Simulation summary

Calculations on the Ni-Zn compound NiZn (Pmma) with DFT-PBEsol yield a resistivity of a square wire of width 8 nm at room temperature of 16.6 micro-ohm cm.
Calculations on the Li-Pt-Be compound LiPt₂Be (Fm3̄m) with DFT-PBEsol yield a resistivity of a square wire of width 8 nm at room temperature of 13.6 micro-ohm cm.
Calculations on the Li-Mg-In compound LiMg₄In (Cmmm) with DFT-PBEsol yield a resistivity of a square wire of width 8 nm at room temperature of 19.2 micro-ohm cm.
With DFT-PBEsol, we obtain for tantalum carbide (TaC) (P6₃/mmc) a resistivity of a square wire of width 8 nm at room temperature of 36.9 micro-ohm cm.
With DFT-PBEsol, we obtain for ordered Ta₀.₅Nb₀.₅ (Pm3̄m) a resistivity of a square wire of width 8 nm at room temperature of 19.1 micro-ohm cm.
Calculations on SrAg2Ge2 (I4/mmm) with DFT-PBEsol yield a resistivity of a square wire of width 8 nm at room temperature of 19.6 micro-ohm cm.
Calculations on yttrium monohydride (YH) (P3̄m1) with DFT-PBEsol yield a resistivity of a square wire of width 8 nm at room temperature of 36.9 micro-ohm cm.
Calculations on the potassium zinc arsenide KZn₂As₂ (I4/mmm) with DFT-PBEsol yield a resistivity of a square wire of width 8 nm at room temperature of 33.5 micro-ohm cm.
Calculations on Hf2Ga (I4/mcm) with DFT-PBEsol yield a resistivity of a square wire of width 8 nm at room temperature of 26.6 micro-ohm cm.
With DFT-PBEsol, we obtain for the Mg-Hg-Cd compound Mg₆HgCd₂ (P6̄2m) a resistivity of a square wire of width 8 nm at room temperature of 20.1 micro-ohm cm.
With DFT-PBEsol, we obtain for ordered Mg₀.₅Hg₀.₅ (Pm3̄m) a resistivity of a square wire of width 8 nm at room temperature of 13.3 micro-ohm cm.
Calculations on diiridium phosphide (Ir₂P) (Fm3̄m) with DFT-PBEsol yield a resistivity of a square wire of width 8 nm at room temperature of 13.3 micro-ohm cm.
Calculations on Ni3SnSbS2 (R-3m) with DFT-PBEsol yield a resistivity of a square wire of width 8 nm at room temperature of 29.5 micro-ohm cm.
Calculations on the yttrium gallium iodide Y₂GaI₂ (P3̄m1) with DFT-PBEsol yield a resistivity of a square wire of width 8 nm at room temperature of 76.3 micro-ohm cm.
Calculations on Ti₂SiAs₃ (P4̄m2) with DFT-PBEsol yield a resistivity of a square wire of width 8 nm at room temperature of 42.3 micro-ohm cm.
Calculations on the La-Pt-Cd compound LaPtCd₂ (Cmcm) with DFT-PBEsol yield a resistivity of a square wire of width 8 nm at room temperature of 29.9 micro-ohm cm.